{"compound": "H-free amorphous silicon oxycarbide with 9 at.% C (Si₄₂C₁₀O₆₄ model)", "system": "one HF molecule, at one cell's lowest site, centred 2.59 Å from the nearest atom of the undisturbed glass, closest contact H to O 1.71 Å, at rest", "method": "r2SCAN+rVV10", "remark": "the glass is a bond-switching model; for the intact gas, which may also react with the glass", "highest harmonic vibrational wavenumber of the guest in the rigid glass [cm-1]": 3630, "ω_harm of the guest (2nd highest mode, fixed host) [cm-1]": 720, "3rd largest harmonic wavenumber of the guest species with the host immobilized [cm-1]": 570, "4th highest harmonic eigenfrequency of the guest with the glass immobilised [cm-1]": 170, "5th highest harmonic eigenfrequency of the guest with the glass immobilised [cm-1]": 110, "6th highest harmonic eigenfrequency of the guest with the glass immobilised [cm-1]": 80}
{"compound": "adsorbed Rh atom on fcc-Rh(311)", "system": "ideal cut", "method": "PBEsol", "remark": "not checked against measurements", "formation energy E_f, bulk reference [eV]": 0.54}
{"compound": "alpha-cristobalite SiO₂ (101) surface, single silanol coverage 4.9 /nm²", "system": "reaction O-Sn(NMe2)3* + H2O → O-Sn(NMe2)2(OH)* + HNMe2 (co-reactant's ligand exchange; following O-H* + Sn(NMe2)4 → O-Sn(NMe2)3* + HNMe2; the grafted Sn is bonded to one O of the surface), 1.63 nm² cell", "method": "transition-state theory on ωB97M-V//r2SCAN+rVV10", "remark": "r2SCAN+rVV10 missed its lab check on barriers; a barrierless path may exist; a lower path may exist; the products lie above the transition state", "log10 r (r in s⁻¹ per free site), from the gas phase at 1 Torr and 200 °C": 5.1, "log10 r (r in s⁻¹ per free site), from the gas phase at 1 Torr and 300 °C": 4.4, "log10 r (r in s⁻¹ per free site), from the gas phase at 1 Torr and 400 °C": 4.0, "log10(k/s⁻¹) from the adsorbed state at 100 °C": 8.0, "log10(k/s⁻¹) from the adsorbed state at 200 °C": 8.8, "log10(k/s⁻¹) from the adsorbed state at 300 °C": 9.3}
{"compound": "gas-phase dissociation ZrCl3(StBu) → ZrCl2(StBu) + Cl", "method": "PBE0-D3(BJ)//ωB97X-D3(BJ)", "remark": "not checked against measurements", "ΔE_diss(0 K) [eV]": 4.97}
{"compound": "Si-terminated CoSi₂(111) surface with one Si atom at 6.1 Å depth replaced by Ta", "method": "RPBE on rescaled rev-vdW-DF2 geometries", "remark": "the same calculation in rev-vdW-DF2 missed its lab check on pure metals; the thin clean slab is slightly more stable with its upper planes slid", "ΔE_sub (Ta from Ta(s), Si to Si(s)) [eV]": 0.49}
{"compound": "free-standing (101) slab of monoclinic (P21/c) HfO₂ with 5 cation layers", "system": "bare", "method": "one-shot HSE06 on r2SCAN+rVV10 orbitals and geometries", "remark": "not checked against measurements; the k-mesh can miss a band edge", "χ (from bulk CBM, face with higher E_vac) [eV]": 2.39, "bulk-based EA of the surface with the lower E_vac [eV]": 1.66}
{"compound": "initially bare bixbyite In₂O₃(111) surface after replacement of 6.8 O/nm² with F (2 F per O replaced)", "system": "reaction O(surface) + 2 HF(g) → 2 F(surface) + H2O(g), 1.78 nm² cell", "method": "RPBE//r2SCAN+rVV10", "remark": "not checked against measurements; a rebuilt layer, which a real surface needn't reach", "cumulative average reaction energy up to this coverage, starting from zero [eV]": -1.03, "mean energy of reaction for raising the coverage from 5.1 per nm² to this value [eV]": -0.83}
{"compound": "tetragonal (P42/nmc) HfO2 with Al on 12.5% of the cation sites and compensating vacancies on 3.12% of the O sites, with the dopants filling adjacent cation planes in turn, normal to the polar phase's a axis", "system": "stress-free, Hf28Al4O62 cell", "method": "HSE06 on r2SCAN+rVV10 geometries", "remark": "the same calculation in r2SCAN+rVV10 missed its lab check; the tetragonal cell is distorted, and is tetragonal only on average", "ΔE vs. Pca2_1 [meV per formula unit]": 13.9}
{"compound": "free pair of neutral indium and tungsten atoms", "system": "lowest electronic state found, relative to the separate atoms", "method": "scalar-relativistic MP2", "remark": "not checked against measurements; lacks spin-orbit coupling, which matters here", "two-body interaction energy at 1.1 Å separation [eV]": 174.8, "two-body interaction energy at 1.2 Å separation [eV]": 114.8, "two-body interaction energy at 1.3 Å separation [eV]": 76.17, "two-body interaction energy at 1.4 Å separation [eV]": 50.61, "two-body interaction energy at 1.5 Å separation [eV]": 33.43, "two-body interaction energy at 1.6 Å separation [eV]": 22.03}
{"compound": "noncentrosymmetric orthorhombic Pca2₁ polymorph of Hf₀.₅Zr₀.₅O₂", "system": "(001) film at +3% biaxial strain, one quasi-random Hf16Zr16O64 cell, uniform polarization reversal with the polar and spacer layers swapping roles", "method": "PBEsol", "remark": "not checked against measurements", "ferroelectric switching barrier [meV per formula unit]": 6.7, "spontaneous polarisation along c, taken as half the switched charge [μC cm⁻²]": 41.8}
{"compound": "amorphous HfOF2", "system": "reaction Hf* + 4 F* + 4 Al(CH3)3(g) → Hf vacancy + Hf(CH3)4(g) + 4 AlF(CH3)2(g) at a top Hf atom (originally bonded to 6 F), 1.39 nm² cell", "method": "ωB97M-V//r2SCAN+rVV10", "remark": "r2SCAN+rVV10 missed its lab check on which materials etch; one site of one small amorphous model", "overall reaction energy per removed atom [eV]": 4.18}
{"compound": "wurtzite ZnO", "space_group": "P63mc", "system": "P on Zn's site, charge +3, no free-carrier scattering, 1e20 defects/cm³", "method": "PBEsol (partly with r2SCAN force constants) + T-matrix and Boltzmann transport", "remark": "the same calculation in r2SCAN missed its lab check on dopants that give free carriers; the defect's scattering is probably a little low; the longest shear waves are probably too slow", "mean defect scattering rate of 0.5 THz phonons [ns⁻¹]": 0.081, "mean defect scattering rate of 1 THz phonons [ns⁻¹]": 1.1}